Simulation summary

D03 V3Al by PET-OMAD-S (machine-learned potential) => E_f -0.08 eV/atom
MgZr3N4 (magnesium zirconium nitride) (I4/mmm) by vdW-DF3-opt1 (remark: doubtful: it includes the strain energy of another functional's geometry) => E_f -1.87 eV/atom
Na3Ce2C4O12F (P63/mmc) by GGA-PBEsol => E_f -2.18 eV/atom
ordered LiTe0.5S1.5 (P21/c) by r²SCAN (remark: doubtful: it includes the strain energy of another functional's geometry) => E_f -0.81 eV/atom
intermetallic Au6CuAgSn6 (R3) by LDA (remark: doubtful: it includes the strain energy of another functional's geometry) => E_f -0.07 eV/atom
Co3Cu (P4/mmm) by OFR2 (remark: doubtful: it includes the strain energy of another functional's geometry) => E_f 0.09 eV/atom
ordered Ta0.5Nb0.5C (R3m) by GGA-PBEsol => E_f -0.60 eV/atom
AuAg5 (P4/mmm) by AM05 => E_f -0.02 eV/atom
intermetallic Mg5MnPt6 (Immm) by PET-OMat-S (machine-learned potential) => E_f -0.78 eV/atom
intermetallic Ni4InSn6 (I-42m) by optB86b-vdW (remark: doubtful: it includes the strain energy of another functional's geometry) => E_f -0.15 eV/atom
Al3InBr12 (C2) by r2SCAN+D3(BJ) => E_f -1.40 eV/atom
ordered Mg0.5Zn0.5O (Pna21) by MACE-MPA-0 (machine-learned potential) => E_f -2.18 eV/atom